Simulation summary

formula, symmetry, functional, remark, formation energy from the elements [eV/atom]
tetragonal CaGaAlS4, "P4/nbm, tetragonal", PET-MAD-S 1.6 (machine-learned potential), -, -1.48
orthorhombic Ag2GeSeTe2, "Cmc2_1, orthorhombic", DFT (LDA), doubtful: it includes the strain energy of another functional's geometry, 0.00
hexagonal CaAuAs, "P-6m2, hexagonal", r2SCAN+D3(BJ)-ATM+SOC, -, -0.98
TiPtAu, P4/nmm, DFT-r2SCAN, -, -0.79
BaS2, Immm, DFT-HSE06, -, -1.56
rhombohedral LaCu3, "R-3m, rhombohedral", PET-OMat-S (machine-learned potential), -, -0.16
tetragonal Cs2CaCdP2, "P-4m2, tetragonal", PET-OMAD-S (machine-learned potential), -, -0.64
orthorhombic ScIn2AlN4, "Amm2, orthorhombic", DFT-r2SCAN, -, -0.88
AgInGa4S4Se4, P-42m, DFT-r2SCAN, -, -0.69
hexagonal WMoTaC3, "P-6, hexagonal", DFT-r2SCAN, -, -0.24
tetragonal In4PAs2Sb, "P-4m2, tetragonal", PET-OMat-S (machine-learned potential), -, -0.18
LiNCO, Cmcm, r2SCAN+D4, -, -0.31
tetragonal Sr2Ca2Ru4Si3Ge, "I4mm, tetragonal", DFT-PBEsol, -, -0.60
monoclinic TiVS3Se, "Cm, monoclinic", DFT-r2SCAN, doubtful: it includes the strain energy of another functional's geometry, -1.21
Sc2Y, I4/mmm, DFT-r2SCAN, -, 0.08
monoclinic Ag2Al2TeSe3, "C2, monoclinic", DFT-HSE06, -, -0.69